Calculated properties

PBEsol gives CsInTe2 (I-4m2) a lowest optical phonon frequency at Γ (imaginary shown as negative) of 46.39 1/cm.